When MnSiO3 (triclinic, P-1) is measured, the formation enthalpy is -1320 kJ/mol (298 K).
Task: estimate the r²SCAN+U result for MnSiO$_{3}$ clinopyroxene.
Answer: formation energy -2.7 eV per atom

Task: estimate the GW (G0W0 from r²SCAN) result for Ba$_{3}$In$_{2}$P$_{4}$ (space group Pnnm) (start: r²SCAN).
Answer: calculated band gap 1.2 eV

Q: What does r²SCAN give for Y3Ni3Bi2Sb (space group P3m1)?
A: The magnetic moment is 0.0 μB per atom.

Task: estimate the r²SCAN result for Zr$_{3}$Ti$_{2}$Sn$_{3}$ (space group P6$_{3}$/mcm).
Answer: density 7.18 g/cm³, energy above competing phases -43 meV/atom, cohesive energy 5.12 eV/atom and states at Fermi level 0.54 per eV per atom